{"compound": "monoclinic ZrO2", "space_group": "P21/c", "system": "Tc on Zr's site, net spin 3 μB at charge 0 and 2 μB at charge -1", "method": "HSE06 + one-dimensional multiphonon theory", "remark": "such values missed their lab check badly, and real capture can be far faster", "direct multiphonon-emission cross section for conduction-band electron capture at 300 K, q = 0 [cm²]": 5.7e-16, "direct multiphonon-emission cross section for conduction-band electron capture at 150 K, q = 0 [cm²]": 6.3e-16, "direct multiphonon-emission cross section for conduction-band electron capture at 450 K, q = 0 [cm²]": 6.4e-16, "electron trapping coefficient at 300 K via direct multiphonon emission, trap charge state 0 prior to capture [cm³/s]": 3.8e-09, "E_a of the electron capture cross section around 300 K, defect initially in charge state 0 [eV]": 0.00}
{"compound": "alpha-quartz SiO2", "space_group": "P3221", "system": "P on Si's site next to P on Si's site, net spin 0 μB at charge +2 and 1 μB at charge +1", "method": "r2SCAN + one-dimensional multiphonon theory with HSE06 coupling", "remark": "one charge is never the lowest (negative U); the pair isn't bound at some charges; one vibration describes it poorly; the carrier changes its orbital on the way; from an extrapolated curve; near or past the s-wave limit, so it only shows fast capture; such values missed their lab check badly, and real capture can be far faster", "direct multiphonon-emission cross section for conduction-band electron capture at 300 K, q = +2 [cm²]": 4.5e-13}
{"compound": "rutile SnO₂", "space_group": "No. 136", "system": "Ga on the Sn site, net magnetization 1 μB (q = 0), 0 μB (q = -1)", "method": "HISS + one-dimensional multiphonon theory with HSE06 coupling", "remark": "other routes probably dominate; such values missed their lab check badly, and real capture can be far faster", "direct multiphonon-emission cross section for conduction-band electron capture at 300 K, q = 0 [cm²]": 8.7e-23}
{"compound": "wurtzite GaN", "system": "defect pair of a N self-interstitial and Sc on the Ga site, net magnetization 2 μB (q = +1), 1 μB (q = 0)", "method": "DD-r2SCAN + one-dimensional multiphonon theory with HSE06 coupling", "remark": "from an extrapolated curve; other routes probably dominate; depends on where the coupling is taken; such values missed their lab check badly, and real capture can be far faster", "direct multiphonon-emission cross section for conduction-band electron capture at 300 K, q = +1 [cm²]": 9.3e-16}
{"compound": "rutile (TiO₂)", "system": "Ir on the Ti site, net magnetization 1 μB (q = 0), 0 μB (q = -1)", "method": "HSE06 + one-dimensional multiphonon theory", "remark": "depends on the cell's size; depends on where the coupling is taken; such values missed their lab check badly, and real capture can be far faster", "direct multiphonon-emission cross section for conduction-band electron capture at 300 K, q = 0 [cm²]": 3.6e-19, "direct multiphonon-emission cross section for conduction-band electron capture at 150 K, q = 0 [cm²]": 2e-19, "direct multiphonon-emission cross section for conduction-band electron capture at 450 K, q = 0 [cm²]": 7.2e-19, "electron trapping coefficient at 300 K via direct multiphonon emission, trap charge state 0 prior to capture [cm³/s]": 4.4e-12, "E_a of the electron capture cross section around 300 K, defect initially in charge state 0 [eV]": 0.04}
{"compound": "beta-Si3N4", "space_group": "P63/m", "system": "C on Si's site next to Ge on Si's site, net spin 0 μB at charge 0 and 1 μB at charge -1, in a metastable form at charge 0", "method": "r2SCAN + one-dimensional multiphonon theory with HSE06 coupling", "remark": "other routes probably dominate; such values missed their lab check badly, and real capture can be far faster", "σ_p(T = 300 K) for direct multiphonon capture of a hole at a defect of charge -1 [cm²]": 1.2e-23}
{"compound": "beta-Ga₂O₃", "system": "defect pair of an O-site vacancy and Al on the Ga site, Ga site with 6 O neighbours at a mean 2.00 Å and O site with 3 Ga neighbours at a mean 1.87 Å, magnetic moment 1 μ_B at q = +1 and 0 μ_B at q = 0, metastable configuration at q = +1", "method": "r2SCAN + one-dimensional multiphonon theory with HSE06 coupling", "remark": "one charge is never the lowest (negative U); the pair isn't bound at some charges; near or past the s-wave limit, so it only shows fast capture; such values missed their lab check badly, and real capture can be far faster", "direct multiphonon-emission cross section for conduction-band electron capture at 300 K, q = +1 [cm²]": 2e-13}
{"compound": "wurtzite ZnO", "space_group": "No. 186", "system": "defect pair of an O-site vacancy and Ga on the Zn site, net magnetization 0 μB (q = +3), 1 μB (q = +2), metastable geometry for q = +2", "method": "HISS + one-dimensional multiphonon theory with HSE06 coupling", "remark": "one charge is never the lowest (negative U); the pair isn't bound at some charges; from an extrapolated curve; near or past the s-wave limit, so it only shows fast capture; such values missed their lab check badly, and real capture can be far faster", "direct multiphonon-emission cross section for conduction-band electron capture at 300 K, q = +3 [cm²]": 2.2e-11}
{"compound": "bixbyite Y₂O₃", "system": "Sb on the Y site, Y site in a shell of 6 O, mean radius 2.28 Å, charge states +1 and 0 with net moments of 1 μB and 0 μB respectively", "method": "HSE06 + one-dimensional multiphonon theory", "remark": "one charge is never the lowest (negative U); the host also self-traps holes; depends on where the coupling is taken; such values missed their lab check badly, and real capture can be far faster", "σ_p(T = 300 K) for direct multiphonon capture of a hole at a defect of charge 0 [cm²]": 8.4e-19, "σ_p(T = 150 K) for direct multiphonon capture of a hole at a defect of charge 0 [cm²]": 1.6e-19, "σ_p(T = 450 K) for direct multiphonon capture of a hole at a defect of charge 0 [cm²]": 4.2e-18, "direct multiphonon hole capture coefficient at 300 K for the defect in charge state 0 [cm³/s]": 5.8e-12, "activation energy of the hole capture cross section near 300 K for charge state 0 [eV]": 0.09}
{"compound": "ordered Hf₀.₅Zr₀.₅O₂", "space_group": "No. 7", "system": "N in an interstitial position, net magnetization 0 μB (q = +3), 1 μB (q = +2), metastable geometry for q = +2", "method": "r2SCAN + one-dimensional multiphonon theory with HSE06 coupling", "remark": "the carrier changes its orbital on the way; one vibration describes it poorly; from an extrapolated curve; near or past the s-wave limit, so it only shows fast capture; such values missed their lab check badly, and real capture can be far faster", "direct multiphonon-emission cross section for conduction-band electron capture at 300 K, q = +3 [cm²]": 1.9e-12}
{"compound": "corundum (Al₂O₃)", "system": "defect pair of an O-site vacancy and F on the O site, net magnetization 0 μB (q = +3), 1 μB (q = +2), metastable geometry for q = +3", "method": "r2SCAN + one-dimensional multiphonon theory with HSE06 coupling", "remark": "the pair isn't bound at some charges; other routes probably dominate; the repulsion is overstated; such values missed their lab check badly, and real capture can be far faster", "σ_p(T = 300 K) for direct multiphonon capture of a hole at a defect of charge +2 [cm²]": 1.3e-24}
{"compound": "monoclinic HfO₂", "system": "defect pair of H in an interstitial position and a Hf-site vacancy, net magnetization 0 μB (q = -1), 1 μB (q = -2), metastable geometry for q = -2", "method": "HSE06 + one-dimensional multiphonon theory", "remark": "one charge is never the lowest (negative U); the carrier changes its orbital on the way; one vibration describes it poorly; the host also self-traps holes; other routes probably dominate; such values missed their lab check badly, and real capture can be far faster", "σ_p(T = 300 K) for direct multiphonon capture of a hole at a defect of charge -2 [cm²]": 6.3e-21, "σ_p(T = 450 K) for direct multiphonon capture of a hole at a defect of charge -2 [cm²]": 2.5e-18, "direct multiphonon hole capture coefficient at 300 K for the defect in charge state -2 [cm³/s]": 4.1e-14, "activation energy of the hole capture cross section near 300 K for charge state -2 [eV]": 0.46}